Calculated properties

Calculations on phosphorus replacing gallium in cubic GaAs (+1 charge state with 1 unpaired e⁻, excluding scattering by free carriers) with r2SCAN + T-matrix and Boltzmann transport (remark: this method missed its lab check on dopants that give free carriers; the defect's scattering is probably a little low; leaves out scattering by the defect's spin or reorientation) yield a threshold defect concentration (lowering the lattice thermal conductivity at 300 K by 10%) of 2.8e+18 cm⁻³ and a threshold defect concentration (lowering the lattice thermal conductivity at 300 K by 50%) of 5.8e+19 cm⁻³.
Calculations on a chromium interstitial in zinc-blende BP (zero net charge) with HSE06 (partly with r2SCAN force constants) + T-matrix and Boltzmann transport (remark: the same calculation in r2SCAN missed its lab check; from a small supercell, whose images affect the defect strongly) yield a threshold defect concentration (lowering the lattice thermal conductivity at 300 K by 10%) of 2.6e+18 cm⁻³ and a threshold defect concentration (lowering the lattice thermal conductivity at 300 K by 50%) of 3.9e+19 cm⁻³.
Calculations on a nickel interstitial in diamond-cubic Ge (space group No. 227) (zero net charge) with r2SCAN + T-matrix and Boltzmann transport (remark: this method missed its lab check; rough, as an atom is too loosely held to be harmonic) yield a threshold defect concentration (lowering the lattice thermal conductivity at 300 K by 10%) of 1.5e+19 cm⁻³ and a threshold defect concentration (lowering the lattice thermal conductivity at 300 K by 50%) of 3.5e+20 cm⁻³.
With PBEsol (partly with r2SCAN force constants) + T-matrix and Boltzmann transport, we obtain for an oxygen interstitial in 4H-SiC (4H host, orientation-averaged, defect in the -2 charge state, scattering by free electrons and holes omitted) (remark: the same calculation in r2SCAN missed its lab check on dopants that give free carriers; the defect's scattering is probably a little low) a threshold defect concentration (lowering the lattice thermal conductivity at 300 K by 10%) of 1.2e+19 cm⁻³ and a threshold defect concentration (lowering the lattice thermal conductivity at 300 K by 50%) of 1.8e+20 cm⁻³.
Calculations on interstitial Fe in rutile SnO2 (space group P42/mnm) (charge +3, 5 unpaired electrons, no free-carrier scattering, averaged over directions) with PBEsol (partly with r2SCAN force constants) + T-matrix and Boltzmann transport (remark: the same calculation in r2SCAN missed its lab check on dopants that give free carriers; the defect's scattering is probably a little low; leaves out scattering by the defect's spin or reorientation; rough, as an atom is too loosely held to be harmonic) yield a threshold defect concentration (lowering the lattice thermal conductivity at 300 K by 10%) of 1.1e+19 cm⁻³ and a threshold defect concentration (lowering the lattice thermal conductivity at 300 K by 50%) of 1.5e+20 cm⁻³.
Calculations on Sc on In's site in zinc-blende InAs (space group F-43m) (neutral) with PBEsol (partly with r2SCAN force constants) + T-matrix and Boltzmann transport (remark: the same calculation in r2SCAN missed its lab check; the host's gap nearly or wholly closes in this functional) yield a threshold defect concentration (lowering the lattice thermal conductivity at 300 K by 10%) of 1e+19 cm⁻³ and a threshold defect concentration (lowering the lattice thermal conductivity at 300 K by 50%) of 1.7e+20 cm⁻³.
With HSE06 (partly with r2SCAN force constants) + T-matrix and Boltzmann transport, we obtain for lanthanum replacing gallium in ZnInGaO4 (space group No. 160) (ordered supercell, charge state 0, isotropic average) (remark: the same calculation in r2SCAN missed its lab check; the real, disordered material conducts heat much less well) a threshold defect concentration (lowering the lattice thermal conductivity at 300 K by 10%) of 2.1e+19 cm⁻³ and a threshold defect concentration (lowering the lattice thermal conductivity at 300 K by 50%) of 6.5e+20 cm⁻³.
With r2SCAN + T-matrix and Boltzmann transport, we obtain for a sodium interstitial in sapphire (Al2O3) (direction-averaged, defect charge +1, carrier-phonon scattering not included) (remark: this method missed its lab check on dopants that give free carriers; the defect's scattering is probably a little low) a threshold defect concentration (lowering the lattice thermal conductivity at 300 K by 10%) of 6.6e+19 cm⁻³.
Calculations on carbon replacing nitrogen in beta-Si3N4 (space group No. 176) (N(2c) site on the threefold axis, neutral charge state, 1 unpaired electron, directionally averaged) with PBEsol (partly with r2SCAN force constants) + T-matrix and Boltzmann transport (remark: the same calculation in r2SCAN missed its lab check; leaves out scattering by the defect's spin or reorientation; this method makes the pure crystal's conductivity far too high; a defect's relative effect may be much too large) yield a threshold defect concentration (lowering the lattice thermal conductivity at 300 K by 10%) of 6.9e+19 cm⁻³.
With PBEsol (partly with r2SCAN force constants) + T-matrix and Boltzmann transport, we obtain for yttrium replacing boron in BN (space group No. 216) (zero net charge) (remark: the same calculation in r2SCAN missed its lab check; from a small supercell, whose images affect the defect strongly) a threshold defect concentration (lowering the lattice thermal conductivity at 300 K by 10%) of 2.4e+18 cm⁻³ and a threshold defect concentration (lowering the lattice thermal conductivity at 300 K by 50%) of 3.9e+19 cm⁻³.
With HSE06 (partly with r2SCAN force constants) + T-matrix and Boltzmann transport, we obtain for magnesium replacing zinc in zinc-blende ZnSe (zero net charge) (remark: the same calculation in r2SCAN missed its lab check) a threshold defect concentration (lowering the lattice thermal conductivity at 300 K by 10%) of 1.3e+20 cm⁻³.
With r2SCAN + T-matrix and Boltzmann transport, we obtain for germanium replacing indium in zinc-blende InP (+1 charge state, excluding phonon scattering by free carriers) (remark: this method missed its lab check on dopants that give free carriers; the defect's scattering is probably a little low) a threshold defect concentration (lowering the lattice thermal conductivity at 300 K by 10%) of 1e+19 cm⁻³ and a threshold defect concentration (lowering the lattice thermal conductivity at 300 K by 50%) of 1.5e+20 cm⁻³.
Calculations on Al on Ga's site in β-Ga2O3 (space group C2/m) (tetrahedral Ga site, neutral, averaged over directions) with HSE06 (partly with r2SCAN force constants) + T-matrix and Boltzmann transport (remark: the same calculation in r2SCAN missed its lab check) yield a threshold defect concentration (lowering the lattice thermal conductivity at 300 K by 10%) of 3.4e+20 cm⁻³.
Calculations on yttrium replacing gallium in zinc-blende GaP (zero net charge) with HSE06 (partly with r2SCAN force constants) + T-matrix and Boltzmann transport (remark: the same calculation in r2SCAN missed its lab check; from a small supercell, whose images affect the defect strongly) yield a threshold defect concentration (lowering the lattice thermal conductivity at 300 K by 10%) of 6.2e+17 cm⁻³ and a threshold defect concentration (lowering the lattice thermal conductivity at 300 K by 50%) of 2e+19 cm⁻³.
With r2SCAN + T-matrix and Boltzmann transport, we obtain for Al on In's site in wurtzite InN (space group P63mc) (neutral, averaged over directions) (remark: this method missed its lab check) a threshold defect concentration (lowering the lattice thermal conductivity at 300 K by 10%) of 7.4e+18 cm⁻³ and a threshold defect concentration (lowering the lattice thermal conductivity at 300 K by 50%) of 1.3e+20 cm⁻³.
Calculations on Cl on O's site in bixbyite In2O3 (space group Ia-3) (charge +1, no free-carrier scattering) with r2SCAN + T-matrix and Boltzmann transport (remark: this method missed its lab check on dopants that give free carriers; the defect's scattering is probably a little low) yield a threshold defect concentration (lowering the lattice thermal conductivity at 300 K by 10%) of 9.3e+19 cm⁻³.
Calculations on P on N's site in wurtzite AlN (space group P63mc) (neutral, averaged over directions) with PBEsol (partly with r2SCAN force constants) + T-matrix and Boltzmann transport (remark: the same calculation in r2SCAN missed its lab check) yield a threshold defect concentration (lowering the lattice thermal conductivity at 300 K by 10%) of 6.6e+18 cm⁻³ and a threshold defect concentration (lowering the lattice thermal conductivity at 300 K by 50%) of 1.1e+20 cm⁻³.
With r2SCAN + T-matrix and Boltzmann transport, we obtain for fluorine replacing antimony in cubic GaSb (neutral, F relaxed off-center, resembling a vacancy-interstitial pair) (remark: this method missed its lab check) a threshold defect concentration (lowering the lattice thermal conductivity at 300 K by 10%) of 3.1e+18 cm⁻³ and a threshold defect concentration (lowering the lattice thermal conductivity at 300 K by 50%) of 4.2e+19 cm⁻³.
With PBEsol (partly with r2SCAN force constants) + T-matrix and Boltzmann transport, we obtain for substitutional titanium in Si-I (zero net charge) (remark: the same calculation in r2SCAN missed its lab check; from a small supercell, whose images affect the defect strongly) a threshold defect concentration (lowering the lattice thermal conductivity at 300 K by 10%) of 2.7e+18 cm⁻³ and a threshold defect concentration (lowering the lattice thermal conductivity at 300 K by 50%) of 6.5e+19 cm⁻³.
With PBEsol (partly with r2SCAN force constants) + T-matrix and Boltzmann transport, we obtain for tantalum replacing germanium in zinc-blende GeSi (ordered configuration, -1 charge state, 2 unpaired spins, carrier scattering excluded) (remark: the same calculation in r2SCAN missed its lab check on dopants that give free carriers; leaves out scattering by the defect's spin or reorientation; from a small supercell, whose images affect the defect strongly; the real, disordered material conducts heat much less well) a threshold defect concentration (lowering the lattice thermal conductivity at 300 K by 10%) of 9.9e+17 cm⁻³ and a threshold defect concentration (lowering the lattice thermal conductivity at 300 K by 50%) of 2.8e+19 cm⁻³.
Calculations on gold replacing gallium in wurtzite GaN (space group No. 186) (defects with charge +1 and 3 unpaired electrons, no phonon scattering by free carriers, mean over crystal directions) with HSE06 (partly with r2SCAN force constants) + T-matrix and Boltzmann transport (remark: the same calculation in r2SCAN missed its lab check on dopants that give free carriers; the defect's scattering is probably a little low; leaves out scattering by the defect's spin or reorientation; from a small supercell, whose images affect the defect strongly) yield a threshold defect concentration (lowering the lattice thermal conductivity at 300 K by 10%) of 2.3e+18 cm⁻³ and a threshold defect concentration (lowering the lattice thermal conductivity at 300 K by 50%) of 4.8e+19 cm⁻³.
With r2SCAN + T-matrix and Boltzmann transport, we obtain for Sn on C's site in C (space group Fd-3m) (neutral) (remark: this method missed its lab check) a threshold defect concentration (lowering the lattice thermal conductivity at 300 K by 10%) of 1.1e+18 cm⁻³ and a threshold defect concentration (lowering the lattice thermal conductivity at 300 K by 50%) of 1.7e+19 cm⁻³.
Calculations on Ti on Al's site in zinc-blende AlP (space group F-43m) (charge +1, no free-carrier scattering) with r2SCAN + T-matrix and Boltzmann transport (remark: this method missed its lab check on dopants that give free carriers; the defect's scattering is probably a little low) yield a threshold defect concentration (lowering the lattice thermal conductivity at 300 K by 10%) of 1e+19 cm⁻³ and a threshold defect concentration (lowering the lattice thermal conductivity at 300 K by 50%) of 1.4e+20 cm⁻³.
With PBEsol (partly with r2SCAN force constants) + T-matrix and Boltzmann transport, we obtain for germanium replacing aluminum in B3 AlSb (+1 charge state, excluding phonon scattering by free carriers) (remark: the same calculation in r2SCAN missed its lab check on dopants that give free carriers; the defect's scattering is probably a little low) a threshold defect concentration (lowering the lattice thermal conductivity at 300 K by 10%) of 3.6e+19 cm⁻³ and a threshold defect concentration (lowering the lattice thermal conductivity at 300 K by 50%) of 5.4e+20 cm⁻³.
With r2SCAN + T-matrix and Boltzmann transport, we obtain for calcium replacing hafnium in monoclinic HfO2 (space group No. 14) (direction-averaged, defect charge -2, carrier-phonon scattering not included) (remark: this method missed its lab check on dopants that give free carriers; the defect's scattering is probably a little low; the host's anharmonic force constants fit less well than usual) a threshold defect concentration (lowering the lattice thermal conductivity at 300 K by 10%) of 8.2e+19 cm⁻³.
With PBEsol (partly with r2SCAN force constants) + T-matrix and Boltzmann transport, we obtain for the magnesium monovacancy (V_Mg) in rock-salt MgO (-2 charge state, excluding phonon scattering by free carriers) (remark: the same calculation in r2SCAN missed its lab check on dopants that give free carriers; the defect's scattering is probably a little low; the change in the bonds probably reaches beyond the atoms calculated; a lower structure may have been missed; this charge state may not be the stable one) a threshold defect concentration (lowering the lattice thermal conductivity at 300 K by 10%) of 3.3e+19 cm⁻³ and a threshold defect concentration (lowering the lattice thermal conductivity at 300 K by 50%) of 5.1e+20 cm⁻³.
Calculations on nitrogen replacing oxygen in wurtzite BeO (direction-averaged, defect charge -1, carrier-phonon scattering not included) with r2SCAN + T-matrix and Boltzmann transport (remark: this method missed its lab check on dopants that give free carriers; the defect's scattering is probably a little low; the change in the bonds probably reaches beyond the atoms calculated) yield a threshold defect concentration (lowering the lattice thermal conductivity at 300 K by 10%) of 5.6e+19 cm⁻³ and a threshold defect concentration (lowering the lattice thermal conductivity at 300 K by 50%) of 1e+21 cm⁻³.